DFT results

Q: What does r2SCAN give for the B-vacancy pair (BSi–VC) in 4H-carborundum (P6₃mc, hexagonal) (4H polytype, charge -1, C1 symmetry)?
A: The ⟨d(B–C)⟩ over 3 C neighbors of the defect B is 1.638 angstrom and the total spin magnetic moment is 0 Bohr magnetons.